First-principles data

At the PET-OMAD-S (machine-learned potential) level, GeSc2Te4 (I-4m2) (remark: without LO-TO splitting) shows a highest optical phonon frequency at Γ of 216 1/cm. According to DFT-LDA, ordered Si0.5Sn0.5 (P6_3mc) (+3% biaxial strain in the (0001) plane) (remark: without LO-TO splitting) has a highest optical phonon frequency at Γ of 333 1/cm. According to GGA-PBEsol, AgAlPtRh (F-43m) (remark: without LO-TO splitting) has a highest optical phonon frequency at Γ of 217 1/cm. At the HSE level, Hf4N4Nb (I4/m) (remark: without LO-TO splitting) shows a highest optical phonon frequency at Γ of 586 1/cm.